low-density non-crystalline InGaZnO₄ (mass density 4.75 g/cm³), O atom (bonded to 1 In and 2 Ga at 1.88 to 2.13 Å), defect-free, quenched sample 6 / LAK on r²SCAN geometries (remark: such values missed their lab check; a learned potential made the glass) / electric quadrupole coupling constant C_Q of the O-17 nucleus: 3.96 MHz